Simulation summary

compound  system  theory  remark  reaction energy (electronic) [eV]  Gibbs reaction energy at 200 °C, all gases at 1 bar each [eV]  Gibbs reaction energy at 300 °C, all gases at 1 bar each [eV]  Gibbs reaction energy at 400 °C, all gases at 1 bar each [eV]
solid tungsten formation via WCl$_5$(g) + 5/2 H$_2$O(g) → W(s) + 5/4 O$_2$(g) + 5 HCl(g)  -  rev-vdW-DF2  this method missed its lab check, putting depositions too far uphill  6.77  4.67  4.33  3.99
reaction Sc(Me-amd)3(g) + SiHCl3(g) → ScSi(s) + 4 C2H2(g) + 4 HCN(g) + 13/2 H2(g) + N2(g) + 3 HCl(g)  Me-amd: N,N'-dimethylacetamidinate  r2SCAN+rVV10//rev-vdW-DF2  this method missed its lab check, putting depositions too far uphill  24.96  11.54  9.22  6.90
reaction 5 Ti(CH3)Cl3(g) + 27/2 Si2Cl6(g) + 5/2 H2(g) → Ti5Si3(s) + 24 SiCl4(g) + 5 CH4(g)  -  RPBE//rev-vdW-DF2  this method missed its lab check, putting depositions too far uphill  -3.77  -6.64  -7.23  -7.77
the reaction Ti(C6H6)2(g) + 18 H2(g) → Ti(s) + 12 CH4(g)  -  rev-vdW-DF2  this method missed its lab check, putting depositions too far uphill  -12.61  -6.59  -5.91  -5.17
the reaction Mo(N(CH3)2)4(g) + 4 Si2Cl6(g) → MoSi2(s) + 6 SiCl4(g) + 4 CH3NCH2(g) + 2 H2(g)  -  rev-vdW-DF2  this method missed its lab check, putting depositions too far uphill  1.46  -3.74  -4.65  -5.56
reaction Ir(hfac)(CO)2(g) + 3 O3(g) + 9/2 H2(g) → Ir(s) + CF3CHO(g) + CO2(g) + 3 CO(g) + 3 O2(g) + CH4(g) + H2O(g) + 3 HF(g)  hfac: hexafluoroacetylacetonate  r2SCAN+rVV10//rev-vdW-DF2  this method missed its lab check, putting depositions too far uphill  -11.68  -15.04  -15.84  -16.60
deposition of TiSi$_2$(s) from TiCl$_4$(g) and 12 SiH$_2$I$_2$(g), releasing 6 SiI$_4$(g), 4 SiH$_3$Cl(g) and 6 H$_2$(g)  -  optB88-vdW//rev-vdW-DF2  this method missed its lab check, putting depositions too far uphill  0.19  -0.50  -0.62  -0.74
the reaction Ru(CH3)Cp(CO)2(g) + 8 CH3CH(CH3)OH(g) → Ru(s) + 8 CH3C(CH3)O(g) + 2 CO(g) + 6 CH4(g)  -  rev-vdW-DF2  this method missed its lab check, putting depositions too far uphill  0.83  -5.48  -6.62  -7.74